Calculated properties

formula & system & theory & remark & ΔE$_{rxn}$ per atom removed (overall reaction) [eV] \\
\hline
fluorinated α-Al$_{2}$O$_{3}$(0001), θ(F) = 10.2 nm⁻² & reaction Al* + 3 F* + HBr(g) → Al vacancy + AlF2Br(g) + HF(g) at a top Al atom (originally bonded to 3 F and 3 O), in a rebuilt form of the surface, 1.37 nm² cell & r²SCAN+rVV10 & this method missed its lab check on which materials etch; the starting site has a lower form; the surface has many rebuilt forms, and lower ones may exist & 4.94 \\